{"formula": "Ca2Sn3O8", "sg": "C2/m", "case": "-1% uniaxial strain along [010]", "xc": "r2SCAN", "low-frequency dielectric constant": 8.9}
{"formula": "Ag3NaSiSe4", "sg": "#215", "xc": "r2SCAN", "remark": "doubtful", "conduction-band effective mass [m_e]": 0.48}
{"formula": "Au4Sc2YLaSi4", "sg": "#12", "xc": "HSE06", "atomic volume [A^3/atom]": 19.9}
{"formula": "BaCa2P2", "sg": "P-3m1", "xc": "PET-OMAD-S (machine-learned potential)", "arithmetic mean of the Voigt and Reuss shear moduli [GPa]": 22.81, "isotropic Young's modulus in the Voigt–Reuss–Hill (VRH) scheme [GPa]": 57.49, "second-order elastic constant C11 [GPa]": 70.22, "second-order elastic constant C12 [GPa]": 30.25, "second-order elastic constant C13 [GPa]": 26.81, "second-order elastic constant C33 [GPa]": 54.54}
{"formula": "TlMgNaF4", "sg": "#107", "xc": "LDA", "atomic volume [A^3/atom]": 13.8}
{"formula": "NaRb4H5", "sg": "#166", "xc": "PBEsol", "low-frequency dielectric constant": 14.0}
{"formula": "AlCa3O", "sg": "#221", "xc": "vdW-DF-C09", "lowest optical phonon frequency at Γ (imaginary shown as negative) [cm-1]": 148.0}
{"formula": "Ti3ZrTe8", "sg": "#166", "xc": "rVV10", "bulk elastic modulus [GPa]": 29}
{"formula": "SnGaMn", "sg": "#107", "case": "+1.5% biaxial (001) strain at constant perpendicular cell length", "xc": "HSE06", "N(E) within ~0.4 eV of E_F [states/eV per atom]": 0.399, "largest atomic spin magnetic moment [μ_B]": 4.495, "energy relative to the unstrained structure [meV atom⁻¹]": 3.477, "average in-plane stress (tensile positive) [GPa]": 1.630}
{"formula": "Sn2S3Se", "sg": "P-1", "case": "+0.8% biaxial strain in the (100) plane", "xc": "CHGNet 0.3.0+D3(BJ) (machine-learned potential)", "lowest optical phonon frequency at Γ (imaginary shown as negative) [cm-1]": 51.69}
{"formula": "InAuYLi", "sg": "#216", "case": "at the lattice parameters of LiYAuAl", "xc": "SCAN", "theoretical bandgap energy [eV]": 0.38}
{"formula": "Zn2IrSr", "sg": "#160", "case": "-3% biaxial strain parallel to (0001)", "xc": "HSE12s", "remark": "without LO-TO splitting", "maximum zone-center phonon frequency (no LO-TO splitting) [cm-1]": 256}
{"formula": "GeSi2", "sg": "#141", "case": "-2% strain applied along the [100] axis", "xc": "GFN1-xTB (tight binding)", "energy relative to the unstrained structure [meV atom⁻¹]": 3.289, "uniaxial tensile stress (negative in compression) [GPa]": -2.327}
{"formula": "Al4N2PAs", "sg": "#25", "xc": "r2SCAN", "N(E) within ~0.4 eV of E_F [states/eV per atom]": 0.095, "frequency of the highest optical mode at Γ in the computed cell [cm-1]": 596.0}
{"formula": "Ba2RuN2", "sg": "I4/mmm", "xc": "r2SCAN", "remark": "doubtful", "formation energy from the elements [eV atom⁻¹]": -0.59}
{"formula": "CuNi2PdSc4", "sg": "#166", "xc": "PBEsol+DMFT", "largest long-lived d-shell local moment in the paramagnetic state [μ_B]": 0.067, "largest unscreened (instantaneous) d-shell local moment [μ_B]": 1.010, "quasi-particle mass in units of the bare band mass": 1.087}
{"formula": "Al3BN2P2", "sg": "#115", "xc": "r2SCAN", "formation energy from the elements [eV atom⁻¹]": -0.91}
{"formula": "RbCsBr2F2", "sg": "#107", "xc": "r2SCAN", "atomic volume [A^3/atom]": 29.0}
{"formula": "Ga3Fe4Ge", "sg": "#123", "xc": "PBEsol", "bulk elastic modulus [GPa]": 200}
{"formula": "Y2Se2Te", "sg": "P-3m1", "xc": "PBEsol", "conduction-band effective mass [m_e]": 0.39}
{"formula": "Zn4SSe2Te", "sg": "P3m1", "xc": "PET-OMat-S (machine-learned potential)", "arithmetic mean of the Voigt and Reuss shear moduli [GPa]": 24.84, "isotropic Young's modulus in the Voigt–Reuss–Hill (VRH) scheme [GPa]": 64.51, "second-order elastic constant C11 [GPa]": 88.64, "second-order elastic constant C12 [GPa]": 39.37, "second-order elastic constant C13 [GPa]": 29.23, "second-order elastic constant C33 [GPa]": 107.8}
{"formula": "Zn3AuPt2", "sg": "#123", "xc": "HSE06", "formation energy from the elements [eV atom⁻¹]": -0.56}
{"formula": "HRhSe2", "sg": "#31", "xc": "rVV10", "atomic volume [A^3/atom]": 18.9}
{"formula": "wurtzite MgSe", "sg": "P63mc", "case": "-2.4% biaxial strain in the (10-10) plane", "xc": "LDA", "energy relative to the unstrained structure [meV atom⁻¹]": 5.826, "average in-plane stress (tensile positive) [GPa]": -1.489}